Calculated properties

Sr3Cu2Ge3(0 0 1) (space group Cmcm), 7.9 Å film by AM05 => density of states within about 0.2 eV of the Fermi energy 0.913 states/eV per atom
La3PdAl3Si2 (space group P31m), tin dopant on a silicon site (Sn_Si), 1 in 12 by MS-PBEl => density of states within about 0.4 eV of the Fermi energy 0.457 states/eV per atom
Ta4AlS8 (space group F-43m) by HSE06 => E_f -1.2 eV per atom
Ca6Mg3Cu11AuGa9 (space group C222) by r2SCAN => cell length a 5.919 Å, cell length b 17.76 Å, cell parameter along the c axis 10.44 Å
Hf2S3Se (space group Pm), free-standing 2D crystal, 4 layers by GAM (remark: doubtful) => electron affinity χ 4.9 eV
LiSr2AgO4 (space group P4/mmm), neutral Sr vacancy, 32-atom cell by PBEsol (remark: doubtful: the moment doesn't fit the electron count, so bands are partly filled on this k-mesh) => total magnetization of the cell 1.837 μ_B, largest atomic spin magnetic moment 0.118 μ_B
SrAg3Ga(1 0 0) (space group I4mm), 4.7 Å film by optB88-vdW => density of states within about 0.2 eV of the Fermi energy 0.526 states/eV per atom
RuIrO4 (space group I4_1md) by PBEsol => atomic volume 10 Å³ per atom
Zr2Co2Al(1 0 0) (space group P4/mbm), 6.9 Å film by PBEsol => surface energy per unit area 2.2 J m⁻²
Mg3CdSe4 (space group P-43m) by WC => calculated bandgap 1.8 eV
Sr2BiSbO2S3 (space group Cm) by HSE06 => E_f -1.6 eV per atom
Ti2VNb2Cr2 (space group C2/m) by MACE-MPA-0 (machine-learned potential) => atomic volume 15 Å³ per atom
Sr2Pt3AuSi4 (space group P-4m2), gallium dopant on a gold site (Ga_Au), 1 in 4 by PBEsol => density of states within about 0.4 eV of the Fermi energy 0.404 states/eV per atom
Ru3PdAl4 (space group Pmmm), neutral Ru-on-Al antisite (next to 6 Al and 8 Ru), 32-atom cell, from the pure elements by PBEsol => defect formation enthalpy ΔHf 2.6 eV
Sc3Cu2Zn3 (space group P-62m), neutral Zn vacancy, 24-atom cell, from the pure elements by PBEsol => defect formation enthalpy ΔHf 1.5 eV
MoSCl3 (space group P-1), oxygen dopant on a chlorine site (O_Cl) (site 2 of 3), 1 in 24 by r2SCAN+D3(BJ) => cell length a 6.382 Å, cell length b 8.881 Å, cell parameter along the c axis 9.583 Å, ⟨d⟩ from the doped site to its 2 NNs 1.948 Å, relative variation of the volume per atom -0.903 %